DFT results

* Al2 Co1 Ru2(001) slab (I4/mmm, No. 139), film thickness 14.0 Å: HSE06 (remark: doubtful: it includes the strain energy of another functional's geometry) γ_surf 1.27 J/m2
* In4 Sc1 Y3(110) slab (P4/mmm, No. 123), film thickness 10.3 Å: r2SCAN γ_surf 0.95 J/m2
* LuPo (Fm-3m), (110) surface, 13.0 Å film: PET-MAD-S 1.6 (machine-learned potential) γ_surf 0.56 J/m2
* Bi2 O6 Se1(110) slab (Ccce, No. 68), film thickness 5.3 Å: LDA (remark: doubtful: it includes the strain energy of another functional's geometry) γ_surf 0.42 J/m2
* MgRh2Zn3 (P21/m), (010) surface, 4.0 Å film: PBEsol γ_surf 1.47 J/m2
* Mo3 V3 W2(100) slab (Immm, No. 71), film thickness 4.6 Å: HISS (remark: doubtful: it includes the strain energy of another functional's geometry) γ_surf 3.90 J/m2
* Cu1 Hf4 Zn1(110) slab (P4/mmm, No. 123), film thickness 6.7 Å: vdW-DF (remark: doubtful: it includes the strain energy of another functional's geometry) γ_surf 2.00 J/m2
* Au2 Cu1 In1(100) slab (I4/mmm, No. 139), film thickness 4.2 Å: LDA (remark: doubtful: it includes the strain energy of another functional's geometry) γ_surf 1.31 J/m2
* Ca1 Y2 Zn2(100) slab (P4/mbm, No. 127), film thickness 12.3 Å: r2SCAN γ_surf 1.01 J/m2
* Co1 Sc1 Zr2(110) slab (Pnma, No. 62), film thickness 7.6 Å: r2SCAN γ_surf 1.73 J/m2
* Al5 Sc6 Zn1(010) slab (Cmmm, No. 65), film thickness 14.2 Å: PBEsol γ_surf 1.46 J/m2
* Cu1 Sb1 Ti1(001) slab (I4/mmm, No. 139), film thickness 13.4 Å: WC (remark: doubtful: it includes the strain energy of another functional's geometry) γ_surf 0.92 J/m2
* Sb2OS2 (Cmc21), (110) surface, 14.8 Å film: vdW-DF-cx (remark: doubtful: it includes the strain energy of another functional's geometry) γ_surf 0.77 J/m2
* Mo2 V1(001) slab (Cmcm, No. 63), film thickness 13.0 Å: HSE06 (remark: doubtful: it includes the strain energy of another functional's geometry) γ_surf 3.22 J/m2
* Nb4 Pd1 Ta5(101) slab (P4/mmm, No. 123), film thickness 12.8 Å: SevenNet-0 (machine-learned potential) γ_surf 2.55 J/m2
* Cl6 Li2 Rb1 Y1(11-20) slab (R-3, No. 148), film thickness 6.5 Å: r2SCAN+rVV10 γ_surf 0.29 J/m2